Calculated properties

crystal & symmetry & case & theory & remark & result \\
\hline
Sr$_{3}$SeTe$_{2}$ & Immm, No. 71 & - & AM05 & doubtful: it includes the strain energy of another functional's geometry & heat of formation -1.95 eV per atom \\
LiAgPb$_{2}$Cl$_{6}$ & R3, No. 146 & S-for-Cl substitution (SCl) (site 2 of 2), 1/18 substitution & PBEsol & - & cell spin magnetic moment 1 Bohr magnetons; highest spin moment of any atom 0.277 Bohr magnetons \\